First-principles data

We ran HSE06 on monoclinic BiSnMg4 (#15) and found that its computed band gap in the presence of spin-orbit coupling is 0.00 eV.